When Ta4BTe8 in No. 55 is calculated with r²SCAN+rVV10, the ratio of the second-largest to the largest principal plasma energy is 0.32, the flat-surface absorptance averaged over the solar spectrum is 58 %, the light transmittance τv of a layer of thickness 200 nm under daylight illumination is 0.00 %, the LSPR quality factor −ε′/ε″ (λ = 555 nm) is 0.00, the reflectivity R(λ = 555 nm) is 39 % and the reflectance difference between polarizations at 555 nm is 8 points.

When hexagonal TiB2 is calculated with DFT (r2SCAN), the ratio of the second-largest to the largest principal plasma energy is 1, the flat-surface absorptance averaged over the solar spectrum is 42 %, the light transmittance τv of a layer of thickness 10 nm under daylight illumination is 21 %, the LSPR quality factor −ε′/ε″ (λ = 633 nm) is 0.00, the reflectivity R(λ = 633 nm) is 57 % and the reflectance difference between polarizations at 633 nm is 0 points.